DFT results

[GGA-PBEsol] ordered LiTa₀.₅Nb₂.₅O₈ in P1, no. 1: CBM effective mass = 1.42 mₑ